Simulation summary

Within r2SCAN+rVV10, a (1 0 1)-oriented Ba$_2$ScSbO$_3$ surface (P4/nmm) is found to have a surface energy σ of 0.65 J m⁻².